Calculated properties

With PBE, we obtain for an atomically thin sheet of SnPt2S3Se3 (remark: doubtful) a CBM depth below vacuum of 4.5 eV.

Calculations on an atomically thin sheet of GeSb2Te4 (space group No. 160) (number of layers: 1) with LDA (remark: doubtful) yield a CBM depth below vacuum of 4.3 eV.

Calculations on a (0001) slab of corundum-type In2O3 (space group No. 167) (4.9 Å thick layer) with PBE0@PBE yield a CBM depth below vacuum of 3.9 eV. In experiments on In2O3 (Ia-3), the electron affinity is 4.5 eV.

Calculations on a (11-20) slab of In3Al2P2As3 (space group No. 160) (4.1 Å thick layer) with PBEsol yield a CBM depth below vacuum of 3.7 eV.

With r2SCAN, we obtain for a (10-10) slab of LiCl (space group No. 186) (13.6 Å thick layer) a CBM depth below vacuum of 1.4 eV.

Calculations on the (110) surface of zinc-blende InSb (space group F-43m) (14.1 Å film) with AM05 yield a CBM depth below vacuum of 4.1 eV. Experiment gives the (110) surface of InSb (F-43m) an electron affinity of 4.59 eV (single crystal, (110) face, photoelectric threshold minus gap).

With PBEsol, we obtain for a (100) slab of ordered Hf0.5Zr0.5O2 (space group No. 4) (5.0 Å thick layer) a CBM depth below vacuum of 3.9 eV.

With PBEsol, we obtain for a (100) slab of MgSiO3 (space group No. 12) (12.6 Å thick layer) a CBM depth below vacuum of 3.4 eV.